Simulation summary

Formula, Space group, Case, Theory, Remark, Result, experiment
ordered Mg0.5Hg0.5S, P3m1, -, r2SCAN, -, volume 24.3 Å³ per atom, -
Ag2Cu2Sn, I4mm, -, PBEsol, doubtful: it relaxed to a cell whose proportions differ from the given one's by over 8%, calculated band gap 0.00 eV, -
Al3PAs2, P3m1, -, PBEsol, -, static dielectric constant 11.2, -
CaCuGe, P-6m2, with the lattice vectors of SrCuGe, r2SCAN, -, mean distance to the nearest neighbour 2.720 Å; mean distance from the Ca site to its 12 nearest neighbours 3.350 Å, -
RbKS, F-43m, -, HSE06+BSE, -, binding energy of the lowest direct exciton 0.697 eV; energy of the lowest bright exciton 2.688 eV; refractive index at 589 nm with excitons 2.225, -
ordered Sc2Sn0.5Si0.5O2, Cmmm, -, r2SCAN+rVV10, -, formation energy -2.62 eV per atom, -
Mo2Ag2Cu, I4mm, at 12 GPa, PET-OMat-S (machine-learned potential), without LO-TO splitting, highest zone-center phonon 246 cm⁻¹, -
BiSb3Se4Te2, Pm, -, rVV10, -, lowest optical phonon at the zone centre (negative if imaginary) 35.54 cm⁻¹, -
Sr3BPO3, P6_3/mmc, -, r2SCAN, -, lowest optical phonon at the zone centre (negative if imaginary) 62.78 cm⁻¹; mean lattice thermal conductivity at 300 K 3.028 W/(m K); lattice thermal conductivity across the c axis at 300 K 3.137 W/(m K); lattice thermal conductivity along the c axis at 300 K 2.810 W/(m K); mean lattice thermal conductivity at 300 K with a single isotope of each element 3.066 W/(m K), -
Zr2NiAg, Fm-3m, -, PET-OMat-S (machine-learned potential), -, volume 18.5 Å³ per atom, -
ordered In0.75Al0.25As0.5Sb0.5, P3m1, under 2 GPa pressure, r2SCAN, -, volume 29.2 Å³ per atom, -
Ga2AlP2As, I-4m2, ε_biax = -1.5% in the (001) plane, HSE06, -, calculated smallest direct gap 2.368 eV, -
C6Br4O6Ru2, C2/m, at 2 GPa, optB88-vdW, -, calculated smallest direct gap 2.171 eV, -
LiNbO3-type magnesium metasilicate, -, -, SOGGA11-X, -, calculated smallest direct gap 9.978 eV, "MgSiO3 (enstatite, Pbca): band gap 8.8 eV (300 K, normal-incidence specular reflectance)"
ordered Cd0.8Zn0.2Se0.2Te0.8, I-4m2, ε_biax = -1.5% in the (001) plane, LDA, -, volume 30.8 Å³ per atom, -
BaGa4Zn3, P4/mmm, -, r2SCAN, -, density of states within about 0.2 eV of the Fermi level 0.375 states/eV per atom, -